First-principles data

Compound  System  Theory  Remark  Thermochemical threshold energy at 0 K [eV]
gas-phase dissociative electron attachment e⁻ + ScMe2 → ScMe + CH3⁻  -  B2GP-PLYP-D3(BJ)//ωB97X-D3(BJ)  not checked against measurements  2.61
gas-phase ion-pair formation e⁻ + GeMe(OH) → Ge(OH)⁺ + CH3⁻ + e⁻  -  CCSD(T)//ωB97X-D3(BJ)  not checked against measurements  9.61
the gas-phase dissociative ionization e⁻ + Rh(O)H → RhO⁺ + H + 2 e⁻  -  CCSD(T)//ωB97X-D3(BJ)  not checked against measurements; some of this molecule's thresholds have a large triples correction  11.24
reaction IrI(CO)₃(g) + e⁻ → Ir(CO)₃⁺(g) + I(g) + 2e⁻  -  B2GP-PLYP-D3(BJ)//ωB97X-D3(BJ)  not checked against measurements  10.84
gas-phase ion-pair formation e⁻ + HfMeCl2 → HfMeCl⁺ + Cl⁻ + e⁻  -  r2SCAN-D4//ωB97X-D3(BJ)  not checked against measurements  8.66
gas-phase dissociative electron attachment e⁻ + SbPhCl2 → SbCl2 + Ph⁻  -  r2SCAN-D4//ωB97X-D3(BJ)  not checked against measurements  1.82
electron-induced fragmentation of a free Rh(PF₃) molecule into a singly charged rhodium cation, neutral PF₃ and 2 outgoing electrons  -  PBE0-D3(BJ)//ωB97X-D3(BJ)  not checked against measurements; an atom's spin-orbit lowering may be too small  9.69
reaction SeHCl(g) + e⁻ → SeH⁺(g) + Cl(g) + 2e⁻  -  ωB97M-V//ωB97X-D3(BJ)  not checked against measurements  12.27
gas-phase dissociative electron attachment e⁻ + RhCp(OH2) → Rh(OH2)⁻ (as loosely held pieces) + Cp  -  B2GP-PLYP-D3(BJ)//ωB97X-D3(BJ)  not checked against measurements  2.43
electron-induced dipolar dissociation of gaseous Pt(OAc)₂ into Pt(OAc)⁺ and OAc⁻  -  r2SCAN-D4//ωB97X-D3(BJ)  not checked against measurements  9.82
dipolar dissociation (DD) of an isolated HfCl₃(NiPr₂) molecule by electron impact to give HfCl₃⁻ and isomerized NiPr₂⁺  -  B2GP-PLYP-D3(BJ)//ωB97X-D3(BJ)  not checked against measurements  8.21
gas-phase electron-impact dissociative ionization Co(CO)₃(NO) + e⁻ → CO⁺ + Co(CO)₂(NO) + 2e⁻  -  ωB97M-V//ωB97X-D3(BJ)  not checked against measurements; spin-contaminated  15.42
the gas-phase dissociative ionization e⁻ + SiCl(NH2) → SiCl + NH2⁺ + 2 e⁻  -  PBE0-D3(BJ)//ωB97X-D3(BJ)  not checked against measurements  15.47
dissociative electron attachment to gas-phase CFBr₂ yielding CBr₂⁻ + F  -  ωB97M-V//ωB97X-D3(BJ)  not checked against measurements  2.36
gas-phase ion-pair formation e⁻ + WCl5(OEt) → WCl4(OEt)⁺ + Cl⁻ + e⁻  -  r2SCAN-D4//ωB97X-D3(BJ)  not checked against measurements  6.71
gas-phase ion-pair formation e⁻ + Al(O)Me → AlMe⁺ + O⁻ + e⁻  -  CCSD(T)//ωB97X-D3(BJ)  not checked against measurements  11.66
gas-phase dissociative electron attachment e⁻ + HfMeCl3 → HfMeCl2⁻ + Cl  -  PBE0-D3(BJ)//ωB97X-D3(BJ)  not checked against measurements  4.44
the gas-phase dissociative ionization e⁻ + AlMe2(OCH2CF3) → AlMe(OCH2CF3)⁺ (rearranged) + CH3 + 2 e⁻  -  B2GP-PLYP-D3(BJ)//ωB97X-D3(BJ)  not checked against measurements  9.54
the gas-phase ion-pair formation e⁻ + GeEtCl2 → GeCl2⁻ + C2H5⁺ + e⁻  -  PBE0-D3(BJ)//ωB97X-D3(BJ)  not checked against measurements  7.88
gas-phase dissociative ionization e⁻ + ZnMe(OEt) → Zn(OEt)⁺ + CH3 + 2 e⁻  -  CCSD(T)//ωB97X-D3(BJ)  not checked against measurements  11.39
gas-phase dissociative ionization e⁻ + Hacac → CH3CCHC(O)CH3 + OH⁺ + 2 e⁻  parent molecule: acetylacetone (enol)  r2SCAN-D4//ωB97X-D3(BJ)  -  18.01
gas-phase dissociative electron attachment e⁻ + nBu → CH3CH2CH2CH + H⁻  parent molecule: butyl radical  r2SCAN-D4//ωB97X-D3(BJ)  not checked against measurements; a ground state's spin is unsure  3.78
the gas-phase dissociative electron attachment e⁻ + Ga(vinyl)2 → Ga(vinyl)⁻ + C2H3  -  CCSD(T)//ωB97X-D3(BJ)  not checked against measurements  1.67
gas-phase dissociative electron attachment e⁻ + ZnMe(O2CH) → ZnMe⁻ + O2CH  -  CCSD(T)//ωB97X-D3(BJ)  not checked against measurements  4.07